Computed values

We ran DFT (PBEsol) on CrC (space group Cmcm) and found that its lowest optical phonon at the zone centre (negative if imaginary) is 204.0 cm⁻¹.